Formula; System; Method; Remark; Result
Si self-diffusion along the Σ9 (221)[1-10] symmetric tilt grain boundary in diamond-cubic Si; charge state 0; DD-PBE0; "not checked against measurements; not relaxed in its magnetic state"; minimum activation energy over directions, referenced to bulk diffusion -0.93 eV
grain boundary diffusion of Al along the Σ3(112)[1-10] symmetric tilt boundary of fcc Ir; -; r2SCAN; "this method missed its lab check; may depend on the cell's width"; "minimum activation energy over directions, referenced to bulk diffusion -1.12 eV; ΔQ + E_seg for the direction of lowest activation energy, with ΔQ = Qgb − Q_bulk -1.23 eV"
Zn interface diffusion at the Cu(111) ∥ β-Si3N4(0001) CSL interface; 9:1 heterointerface supercell, azimuthal angle 0°, misfit strain of -0.3% and -0.3% accommodated in Si3N4; PBEsol; "the same calculation in r2SCAN missed its lab check; an idealized interface; may depend on the cell's width"; "minimum activation energy over directions, referenced to bulk diffusion -0.22 eV; ΔQ + E_seg for the direction of lowest activation energy, with ΔQ = Qgb − Q_bulk -0.35 eV"
Ru diffusion along the coincidence interface of Cu(111) with Ti-terminated TiN(111); matched at 4:3 surface cells, rotated by 30°, TiN strained by -2.4% and -2.4%; r2SCAN; "this method missed its lab check; an idealized interface; may depend on the cell's width"; "minimum activation energy over directions, referenced to bulk diffusion -0.68 eV; ΔQ + E_seg for the direction of lowest activation energy, with ΔQ = Qgb − Q_bulk -1.69 eV"